With r2SCAN with HSE06 band edges, we obtain for Y at a substitutional site in diamond cubic Si (remark: not converged with the cell's size; a charge may not be stable; unreliable, as a larger cell changes the relaxation energy greatly; this method missed its lab check on levels) an avg. phonon energy (h⁺ capture at q = -1) of 25 meV. With LAK on r2SCAN geometries, we obtain for an O atom (bonded to 1 In and 2 Ga; 3.04 Å from the defect) at interstitial H (charge -1; as H on metal; nearest metals In at 1.8 Å, In at 1.9 Å, Zn at 2.6 Å, Ga at 2.8 Å and In at 3.4 Å) in low-density amorphous InGaZnO₄ (5.24 g/cm³) (remark: such values missed their lab check; a learned potential made the glass; usually not the lowest form at this charge; includes a lasting rearrangement of the glass) a C_Q (e²qQ/h) of ¹⁷O of 4.45 MHz. Calculations on a single Cl adatom on Cu(100) with PBEsol (remark: the same calculation in r2SCAN+rVV10 missed its lab check on barriers) yield an adatom migration barrier for hopping in the most favorable direction of 0.132 eV. Calculations on Mo substituting for Si in zincblende SiC (charge q = 0, 2S = 2) with r2SCAN + T-matrix (remark: not checked against measurements; leaves out scattering by the defect's spin or reorientation) yield a resonance frequency for phonon scattering of 4.4 THz. Calculations on the reaction Al(CH3CH(CH2)CH3)(EtCp)* → Al(CH3CH(CH2)CH3)* + (EtCp)* on Al/Co-terminated CoAl(110) with harmonic transition-state theory on rev-vdW-DF2 (remark: this method missed its lab check on barriers; the program warned about an electronic state) yield a log10 k_fwd (s⁻¹) at 200 °C of 8.2, a log10 k_fwd (s⁻¹) at 300 °C of 9.1 and a log10 k_fwd (s⁻¹) at 400 °C of 9.8. With RPBE//rev-vdW-DF2, we obtain for AlHF2 adsorbed on Al-terminated Al3Ta(110) (remark: the same calculation in rev-vdW-DF2 missed its lab check on binding energies) a free energy of adsorption with harmonic vibrational contributions at 200 °C and 10 Pa of -0.23 eV, a free energy of adsorption with harmonic vibrational contributions at 300 °C and 10 Pa of 0.03 eV and a free energy of adsorption with harmonic vibrational contributions at 400 °C and 10 Pa of 0.29 eV. Calculations on a missing Al atom in alpha-Al₂O₃ [R-3c, rhombohedral] (net spin moment: 2 μB for charge -1, 1 μB for charge -2, metastable defect configuration for charge -1) with r2SCAN + one-dimensional multiphonon theory with HSE06 coupling (remark: less sure for a partly filled level; from an extrapolated curve; near or past the s-wave limit, so it only shows fast capture; such values missed their lab check badly, and real capture can be far faster) yield a direct nonradiative multiphonon hole capture cross section at room temperature, initial charge state -2 of 1.4e-14 cm². Calculations on the complex formed by Mg substituting for Hf and a missing O atom in monoclinic HfO₂ [P2₁/c, monoclinic] (lowest-energy structure taken separately for each charge) with DD-r2SCAN (remark: not checked against measurements) yield a lowest diagonal component of the elastic dipole tensor in its principal axes, for charge state -2 and a Fermi level at the valence band edge (positive if it swells the crystal) of -4.6 eV, an intermediate principal value of the force dipole tensor (elastic dipole, positive for dilation of the crystal) in the -2 charge state, EF at the valence band top of -2.1 eV and a highest elastic dipole principal value for the defect with charge -2, Fermi level at the top of the valence band (expansion positive) of 7.0 eV.